compound	symmetry	system	method	result	experiment
3R-silver indium oxide	-	-	a fit to the RPA's screening (on r²SCAN's bands)	inverse screening length μ 1.37 Å⁻¹	-
Ra3Bi2O8	R-3m	-	r²SCAN	bulk modulus B_0 63 GPa	-
tetragonal scheelite bismuth orthovanadate	-	-	r²SCAN	modulus of elasticity in shear 47 GPa; Young's modulus 126 GPa	-
chalcopyrite AGS	-	-	the study of doping limits (r²SCAN+rVV10, against HSE06's band edges)	p-type Fermi-level pinning energy above the valence-band maximum -0.14 eV; n-type doping limit below the conduction band minimum 0.72 eV; larger of the doping-limit offsets E_C − E_lim(n) and E_lim(p) − E_V 0.72 eV	-
zinc-blende InP	F-43m	Ne on In's site	the study of a defect in DD-RSH-CAM (with r²SCAN+rVV10's lattice and size correction)	DD-RSH-CAM energy separation between the deepest defect level and the nearer of the VBM and CBM 0.26 eV	-
hexagonal YRe2	P63/mmc, No. 194	-	r²SCAN	heat of formation -0.23 eV/atom	formation enthalpy -32.45 kcal/mol (298 K)
monoclinic Bi3SbS6	P21/m, No. 11	-	HSE06	computed energy gap 1.85 eV	-
2H-carborundum	-	-	r²SCAN	ρ 3.22 g/cm^3; energy above the convex hull of competing phases -295 meV atom⁻¹; cohesive energy of the solid 6.44 eV/atom	density 3.2 g/cm³ (2H wurtzite, single crystal, X-ray density, X-ray diffraction); SiC (phase not stated): cohesive energy 1227 kJ/mol, or 6.359 eV per atom (0 K)